First-principles data

Crystal & Symmetry & measured & Theory & Result \\
\hline
triclinic K4ThO4 & P-1, no. 2 & - & r²SCAN & density 3.68 g/cm³; energy above competing phases 89 meV/atom; cohesive energy 4.48 eV/atom \\
cubic Rh4Zn3Sb & Im-3m, no. 229 & - & r²SCAN & density 10.70 g/cm³; energy above competing phases 11 meV/atom; cohesive energy 4.09 eV/atom; states at Fermi level 0.23 per eV per atom \\
orthorhombic FeIr5 & Cmmm, no. 65 & - & r²SCAN & density 20.22 g/cm³; energy above competing phases 22 meV/atom; cohesive energy 6.78 eV/atom; states at Fermi level 0.77 per eV per atom \\
orthorhombic NbReSi & Ima2, no. 46 & - & r²SCAN & density 11.36 g/cm³; energy above competing phases -74 meV/atom; cohesive energy 6.79 eV/atom; states at Fermi level 0.43 per eV per atom \\
8H-BaMnO3 & P63/mmc & BaMnO3 (β, hexagonal, P63/mmc): density 6.11 g/cm³ (X-ray density) & r2SCAN+U & density 6.07 g/cm³; energy above competing phases -26 meV/atom \\
tetragonal La4ON2 & I4/mmm, no. 139 & - & r²SCAN & density 6.91 g/cm³; energy above competing phases 90 meV/atom; cohesive energy 5.74 eV/atom; states at Fermi level 0.45 per eV per atom \\
tetragonal CdAu2O4 & I4_1/a, no. 88 & - & r2SCAN+U & density 10.64 g/cm³; energy above competing phases -125 meV/atom \\
tetragonal MgMnGe & P4/nmm, no. 129 & - & r²SCAN & density 4.79 g/cm³; energy above competing phases -36 meV/atom; cohesive energy 3.24 eV/atom; states at Fermi level 0.29 per eV per atom \\
tetragonal Zn2SnSiP4 & I-4, no. 82 & - & r²SCAN & density 4.03 g/cm³; energy above competing phases 9 meV/atom; cohesive energy 3.38 eV/atom \\
ScZr2N2 & Immm & - & r²SCAN & density 5.84 g/cm³; energy above competing phases 106 meV/atom; cohesive energy 6.59 eV/atom; states at Fermi level 0.57 per eV per atom \\
monoclinic SrZrGeO5 & C2/c, no. 15 & - & r²SCAN & density 4.86 g/cm³; energy above competing phases -7 meV/atom; cohesive energy 6.15 eV/atom \\
tetragonal Ti2Ga3Al & I-4m2, no. 119 & - & r²SCAN & density 5.97 g/cm³; energy above competing phases 2 meV/atom; cohesive energy 4.06 eV/atom; states at Fermi level 0.29 per eV per atom \\
tetragonal Y2S & P4/nmm, no. 129 & - & r²SCAN & density 4.49 g/cm³; energy above competing phases 7 meV/atom; cohesive energy 5.24 eV/atom; states at Fermi level 0.34 per eV per atom \\
tetragonal Sr2ZnN2 & I4/mmm, no. 139 & - & r²SCAN & density 4.70 g/cm³; energy above competing phases -146 meV/atom; cohesive energy 3.65 eV/atom \\
tetragonal Ni3P & - & density 7.66 g/cm³ (X-ray) & r²SCAN & density 8.08 g/cm³; energy above competing phases -16 meV/atom; cohesive energy 4.77 eV/atom; states at Fermi level 0.54 per eV per atom \\
cubic Laves phase CaRh2 & - & - & GGA-PBEsol & density 7.90 g/cm³; energy above competing phases 12 meV/atom; states at Fermi level 1.25 per eV per atom \\